At the r²SCAN level, an O atom (bonded to 1 In, 1 Ga and 1 Zn; 2.89 Å from the defect) at an O vacancy (charge +2; the missing O was bonded to 1 In, 1 Ga and 1 Zn; nearest metals In at 2.2 Å, Ga at 2.4 Å, Zn at 2.7 Å, Zn at 2.8 Å and In at 3.2 Å) in amorphous InGaZnO4 (remark: not checked against measurements; a learned potential made the glass; without the cell's charged background, about 0.2 eV higher per unit of positive charge; with the core hole its sign may differ) shows an O 1s XPS binding energy shift (initial-state approximation) referenced to the mean of all O sites in the defect-free film of 0.32 eV and a defect-induced initial-state shift in the O 1s binding energy of the same atom of 0.52 eV.